DFT results

[HSE06] Rb2PuO2F4 [#12]: theoretical E_gap = 3.95 eV
[r2SCAN] Zr4RhAg [Cmmm]: theoretical E_gap = 0.00 eV
[HSE06] CdSiTeO6 [#163]: theoretical E_gap = 4.38 eV
[HSE06] K3YSc2Se6 [C2/m]: theoretical E_gap = 2.44 eV
[r2SCAN] CaMg2Ga [#63]: theoretical E_gap = 0.00 eV
[HSE06] CuNpCl6 [#12]: theoretical E_gap = 2.50 eV
[HSE06] Cu2MgSnTe4 [#121]: theoretical E_gap = 0.93 eV
[HSE06] V3O6(AsO4) [P-4m2]: theoretical E_gap = 3.03 eV
[HSE06] Sr2Fe2OSe2F2 [I4/mmm]: theoretical E_gap = 3.02 eV
[HSE06] CaLaNiFeO6 [Pc]: theoretical E_gap = 0.26 eV
[HSE06] CeFe2F8 [#8]: theoretical E_gap = 1.28 eV
[r2SCAN] BaTi6O13 (barium hexatitanate) [#2]: theoretical E_gap = 3.14 eV
[r2SCAN] LuMnSi [#62]: theoretical E_gap = 0.00 eV
[HSE06] Rb3Cu2CdCl9 [#164]: theoretical E_gap = 0.76 eV
[HSE06] AgGa2O2(AsO4) [#15]: theoretical E_gap = 3.17 eV
[HSE06] K4BiH [#63]: theoretical E_gap = 1.40 eV